## hexagonal FeZrP [P-62m]
DFT (PBE) results
average DOS within approximately ±0.2 eV of the Fermi level: 0.512 states/eV per atom
spin polarization ratio near the Fermi energy: -33.70 %
largest local spin magnetic moment μ_spin: 1.239 μB

## Li2VO3 [Cc], spins alternating (100) planes
PBE+U results
net magnetization: 0.0 μ_B/atom

## rhombohedral Fe2BiTiO6 [R3]
DFT (PBE) results
formation energy: -1.7 eV/atom

## cubic sulphur (S) [Pm-3m], +1.5% uniaxial strain along [111]
AM05 results
average DOS within approximately ±0.2 eV of the Fermi level: 0.448 states/eV per atom
mean Fermi velocity ⟨v_F⟩: 15.11 10⁵ m/s

## tetragonal Al8Co4Hf [I4/mmm], +1.5% biaxial strain in the (110) plane
DFT-LDA results
average DOS within approximately ±0.4 eV of the Fermi level: 0.626 states/eV per atom

## tetragonal NiPd3Co3Fe7 [P4mm], +3.6% biaxial strain in the (001) plane, other dimensions held
DFT (PBE) results
remark: doubtful
E_strained − E_unstrained: 32.31 meV/atom

## orthorhombic CdTl [Pmma], on the lattice of MgCd
r2SCAN meta-GGA results
calculated band-gap energy: 0.0 eV

## Ti4Ir7Co [C2/m], at 5 GPa
MACE-MPA-0 (machine-learned potential) results
V/N: 15 Å³ per atom

## trigonal Mo4SSe3Te4 [P3m1], +1.6% biaxial strain in the (0001) plane
PBE+D3(BJ) results
E_strained − E_unstrained: 5.897 meV/atom
avg. in-plane stress (+ = tension): 2.888 GPa

## trigonal Ga2InP3 [P3m1], -3% uniaxial strain along [0001], other dimensions held
PET-OMat-S (machine-learned potential) results
E_strained − E_unstrained: 9.408 meV/atom
σ (uniaxial, tension positive): -4.478 GPa

## tetragonal LuSiGeNbO8 [I-4m2]
SevenNet-l3i5 (machine-learned potential) results
isotropic shear modulus μ (Hill approximation): 85.69 GPa
VRH Young's modulus: 225.6 GPa
elastic stiffness coefficient c11: 356.9 GPa
elastic stiffness coefficient c12: 88.82 GPa
elastic stiffness coefficient c13: 137.4 GPa
elastic stiffness coefficient c33: 415.3 GPa

## hexagonal molybdenum monoarsenide (MoAs) [P63/mmc]
DFT (PBEsol) results
formation energy: -0.2 eV/atom